Computed values

Q: What does rev-vdW-DF2//r2SCAN+rVV10 give for the etch step (*O)SiF3 + HF(g) → *OH + SiF4(g) (HF breaking the last Si-O back bond, with a neighbouring group of the surface as the proton's relay; once the site has reacted with 1 HF) on amorphous SiO2 with 4.1 OH per nm² (at a site where one Si atom starts bonded to F at 1.56, F at 1.57, F at 1.57, O at 1.59 Å, 1.45 nm² cell) (remark: r2SCAN+rVV10 missed its lab check on barriers; a higher saddle may lie on the way; a lower path may exist; one patch of a glass that a learned potential made; one site of one small amorphous model; the saddle covers only a later part of the step; the surface is metastable, as it has a lower form)?
A: The activation barrier (from the adsorbed state) is 2.37 eV and the transition-state energy (relative to the separated reactants) is 1.67 eV.

Task: estimate the r2SCAN+rVV10 result for the reaction P(SiH3)3(g) + Cl* → P(SiH3)2* + SiH3Cl(g) (exchange with a surface group; the two bonds swap partners) at a surface Si atom on chlorine-passivated silicon (111) surface (calculated in a cell of 1.15 square nanometers) (remark: not checked against measurements).
Answer: activation barrier (from the adsorbed state) 3.02 eV, transition-state energy (relative to the separated reactants) 2.69 eV, reverse barrier (from the adsorbed products) 2.36 eV and overall barrier (largest rise from any state to a later one, desorption included) 3.02 eV

Q: What does optB88-vdW//r2SCAN+rVV10 give for the reaction [C2H3O2]* + Hf(OtBu)4 → OtBu* + [C2H3O2]Hf(OtBu)3 (Hf(OtBu)4 = tetrakis(tert-butoxo)hafnium) at a full inhibitor layer of acetic acid (bound by AcOH + NH2* → C2H3O2* + NH3; 4.3 per nm²) on amorphous Si$_3$N$_4$, surface groups: 4.3 NH$_2$/nm² + 4.3 NH/nm² (cell footprint 1.16 nm²) (remark: not checked against measurements; a higher saddle may lie on the way; crowded by its periodic images; from a constrained structure, not a true saddle; its edge-sharing tetrahedra may be unusually reactive; one patch of a glass that a learned potential made; the slab has a lower form)?
A: The activation barrier (from the adsorbed state) is 2.78 eV.

Q: What does rev-vdW-DF2//r2SCAN+rVV10 give for the reaction PH3(g) → PH2* + H* (dissociative adsorption) at the two atoms of one dimer (bare Ge and bare Ge) on clean Si(001)-2×1, with its top layer of Ge (2.36 nm² cell) (remark: r2SCAN+rVV10 missed its lab check on barriers)?
A: The activation barrier (from the adsorbed state) is 0.91 eV, the transition-state energy (relative to the separated reactants) is 0.02 eV and the reverse barrier is 1.31 eV.